Simulation summary

| compound | symmetry | case | theory | result |
|---|---|---|---|---|
| Zr2TaMoC4(11-20) slab | R3m | thickness t = 6.4 Å | r2SCAN | work function 3.54 eV |
| Sc4Ir3Ag(11-20) slab | R-3m | thickness t = 6.8 Å | r2SCAN | surface energy 1.63 J/m² |
| K6AsBi | P-6m2 | - | PBEsol | volume 40.3 Å³ per atom |
| Ta2V2CN3(11-20) slab | P3m1 | thickness t = 4.7 Å | PBEsol+DMFT | calculated band gap 0.00 eV |
| MgSnFeF6(100) slab | C2 | thickness t = 5.3 Å | HSE06 | mean distance to the nearest neighbour 1.975 Å; distance between the film's outermost nuclei 4.659 Å; shortest distance between two atoms 1.916 Å |
| CaMgNi2In4 | Amm2 | cadmium-on-calcium substitution, site fraction 1/4 | r2SCAN | substitution energy 1.61 eV |
| Si | P2221 | neutral H interstitial, 72-atom cell, from the pure elements | r2SCAN+rVV10 | formation energy 1.40 eV |
| La3YAu4Ge4 | C2/m | - | PBEsol | volume 22.5 Å³ per atom |